First-principles data

formula	space group	system	theory	theoretical VBM–CBM gap [eV]
ordered CaPb2Te1.5Se1.5	Pmmn	2 + 2 superlattice	DFT-LDA	0.85